Calculated properties

* gaseous ReBr(CO)5: PBE0-D3(BJ) r(Re-Br) between the central atom and the ligand 2.607 angstrom, shortest Re-C distance, centre to ligand 1.926 angstrom, longest Re–C distance from central atom to ligand 2.002 angstrom, intrinsic atomic orbital charge on the central Re 0.44 e, Bader charge of the central Re atom 1.36 e